First-principles data

formula; space group; theory; remark; net magnetic moment [μB per atom]
trigonal Mg2P2Sr; P-3m1, No. 164; LAK; -; 0.00
HgV2O6; C2/m; PBE; -; 0.00
monoclinic F12P2Ra; C2, No. 5; r2SCAN+rVV10; -; 0.00
GdFe(NH2)6; P-1; r2SCAN+rVV10; the magnetic order is undecided; 0.05
Hg2MnF6; P42/mnm; r2SCAN+U; -; 0.00
FeCrO3; Pnma; r2SCAN+rVV10; -; 0.00
monoclinic AuF3; C2/c, No. 15; r2SCAN+rVV10; -; 0.00
CsK2Cd3Sb3; P63/mcm; r2SCAN+rVV10; -; 0.00
tetragonal AgCaTe2Tl; I-4m2, No. 119; r2SCAN+rVV10; -; 0.00
orthorhombic F6Fe2Li; I212121, No. 24; r2SCAN+U; -; 0.00
tetragonal CaLiO4V; I-4, No. 82; r2SCAN; -; 0.00
orthorhombic GeO4Tc; Cmcm, No. 63; r2SCAN; -; 0.00